Computed values

hexagonal Cu4Mn3Ge2 (P-62m)
functional: r2SCAN meta-GGA
unscreened free-electron (Drude) plasma energy: 4.00 eV
lowest principal unscreened plasma frequency: 3.81 eV
first (lowest) plasmon energy: 14.64 eV
LSPR quality factor −ε′/ε″ (λ = 633 nm): 0.25
solar absorptivity of the opaque material: 39 %
T_vis of a 10 nm film: 26 %

monoclinic Pd4Hf3As4 (Pm)
functional: r2SCAN meta-GGA
per-atom electron population of the occupied As(4p) states: 3.7
As 4p-band center vs. EF (occupied states): -4.23 eV

orthorhombic CrThB4 (Pbam)
functional: r2SCAN meta-GGA
Fermi-level density of states: 0.22 per eV per atom

cubic Pt5Pa (F-43m)
functional: r2SCAN meta-GGA
interband ε2 at 3 eV: 18
interband ε2 at 5 eV: 11

Ba3Ru(CN)3 (P63/m)
functional: r2SCAN meta-GGA
modulus of rigidity (G): 16.9 GPa
elastic modulus: 45.4 GPa
ν: 0.34
D_calc: 4.55 g/cm3
bulk modulus: 48.6 GPa
universal anisotropy index (5G_V/GR + KV/KR − 6): 2.1

triclinic MgH2P2O6·4H2O (P-1)
functional: r²SCAN+rVV10
electron DOS mass mde: 1.0 mₑ
CB effective density of states at 300 K: 2.6e+19 cm⁻³
spacing of the two lowest CBs: 0.88 eV
mh*: 3.5 mₑ
mdh*: 5.3 mₑ
Nv at 300 K: 3.1e+20 cm⁻³

cubic Ir4Mg8B (Fd-3m)
functional: r2SCAN meta-GGA
principal EFG component Vzz at the B site: 0.00 ×10²¹ V/m²

orthorhombic SrSiN2 (Cmce)
functional: r2SCAN meta-GGA
remark: elastically unstable
single-crystal elastic constant C11: 302 GPa
single-crystal elastic constant C12: 46.4 GPa
single-crystal elastic constant C13: 48.3 GPa
single-crystal elastic constant C22: 165 GPa
single-crystal elastic constant C23: 83.1 GPa
single-crystal elastic constant C33: 239 GPa

C13H14O4 (P-1)
functional: r²SCAN+rVV10
NN H–O separation: 0.97 Å
NN C–H separation: 1.07 Å
nearest-neighbour C–C distance: 1.20 Å
NN C–O separation: 1.23 Å

tetragonal AlTaRh2 (I4/mmm)
functional: r2SCAN meta-GGA
principal EFG component Vzz at the Al site: 0.66 ×10²¹ V/m²
Al-site field-gradient asymmetry parameter: 0.00
magnitude of CQ(Al): 2.36 MHz
highest pure quadrupole resonance frequency of aluminum: 0.707 MHz

trigonal Co2TlK3F9 (P-3m1)
functional: r²SCAN+U
hole eff. mass (ab plane): 7.2 mₑ

tetragonal Ga4MgY5 (P4/mmm)
functional: r2SCAN meta-GGA
ρλ figure of merit along the worst transport axis: 40.2 ×10⁻¹⁶ Ω m²

tetragonal Ir5Rh4Ni (P4/mmm)
functional: r2SCAN meta-GGA
C_abs/V of a small sphere in water (400–700 nm): 6.7 μm²/μm³
C_abs/V of a small sphere in water (700–1350 nm): 1.7 μm²/μm³

tetragonal Zn4LaSi3 (P4/mmm)
functional: r2SCAN meta-GGA
average Bader volume per La atom: 21.9 Å^3
average Bader volume per Zn atom: 15.2 Å^3
average Bader volume per Si atom: 20.1 Å^3

C6H10Cu4I4N8S2 (P-1)
functional: r²SCAN+rVV10
hole band mass in a direction inclined at 2° to [100]: 2.3 mₑ
hole effective mass mh* at 10° from the b* axis: 47 mₑ

monoclinic C8H16N2O4 (P21/c)
functional: r²SCAN+rVV10
NN C–H separation: 1.09 Å
NN C–O separation: 1.23 Å
NN C–N separation: 1.35 Å
NN O–N separation: 1.39 Å

tetragonal Co9FeNb2 (P4/mmm)
functional: r2SCAN meta-GGA
average QTAIM charge of Nb: 1.18 e
average QTAIM charge of Fe: 0.31 e
average QTAIM charge of Co: -0.30 e

CaIrGa3Al (Pmma)
functional: r2SCAN meta-GGA
C_abs/V of a small sphere in water (400–700 nm): 9.1 μm²/μm³
C_abs/V of a small sphere in water (700–1350 nm): 4.6 μm²/μm³

2H-LiNbS2 (P63/mmc)
functional: r2SCAN meta-GGA
average QTAIM charge of Li: 0.89 e
average QTAIM charge of Nb: 1.51 e
average QTAIM charge of S: -1.20 e

orthorhombic ZrP2S6 (Fdd2)
functional: r²SCAN+rVV10
average volume per atom: 26.5 Å³/atom

tetragonal Bi2OS2 (P4/nmm)
functional: r²SCAN shifted to the HSE06 gap with spin–orbit coupling
calculated absorption onset energy minus bandgap: 0.00 eV
photon energy hν at the 10 per micron onset of direct absorption: 1.18 eV
direct absorption coefficient at 589 nm: 50 per μm
η_max of an ideal 0.5 μm thick solar cell (direct transitions only): 23.1 %

triclinic C11H11N3O2S (P-1)
functional: r²SCAN+rVV10
heat of formation: -0.14 eV per atom

tetragonal GaZn2CoBa (P4/mmm)
functional: r2SCAN meta-GGA
average QTAIM charge of Ba: 1.18 e
average QTAIM charge of Co: -0.61 e
average QTAIM charge of Zn: -0.17 e
average QTAIM charge of Ga: -0.22 e

cubic FeSeS (P213)
functional: r2SCAN meta-GGA
Eg (r2SCAN, no SOC): 0.64 eV